Simulation summary

[r2SCAN] La2FeCoSi2 [P-4m2]: d(log moment)/d(log volume) = 1.37, modulus of hydrostatic compression = 43.4 GPa